Crystal; Symmetry; Method; Mean distance d_avg of the 8 nearest atoms from the V site [Å]
monoclinic Hf2VNiSi4; No. 6; r²SCAN; 2.679
monoclinic V2FeNiS2; No. 6; PBE; 2.550